hexavanadium tridecaoxide in C2/m, No. 12 was studied in r2SCAN+U, where its wavelength of the dip in reflectivity equals 520 nm and its reflectance at the dip equals 18 %.
Y₁₂Fe₆Ge (yttrium iron germanide) in Im3̄, No. 204 was studied in r2SCAN+SOC, where its orbital magnetic moment of yttrium with spins along the a axis equals -0.003 Bohr magnetons and its orbital magnetic moment of iron with spins along the a axis equals 0.040 Bohr magnetons.
C₉H₁₇Cl₄N₃O₅Pt in P1̄, No. 2 was studied in r2SCAN+rVV10, where its C 2p orbital occupancy per atom equals 2.7, its C 2p-band center vs. VBM (occupied states) equals -4.48 eV, its O 2p orbital occupancy per atom equals 4.7, its O 2p-band center vs. VBM (occupied states) equals -3.98 eV, its Cl 3p orbital occupancy per atom equals 5.4 and its Cl 3p-band center vs. VBM (occupied states) equals -1.66 eV.
cadmium(II) oxide in P3m1, No. 156 was studied in r2SCAN meta-GGA, where its density of states effective mass for electrons equals 0.050 m0, its effective density of states for electrons at T = 300 K equals 2.8e+17 cm^-3, its ΔE to next CB equals 1.24 eV, its hole effective mass m_h* equals 2.1 m0, its effective hole mass for density of states calculations equals 2.8 m0 and its N_v at 300 K equals 1.2e+20 cm^-3.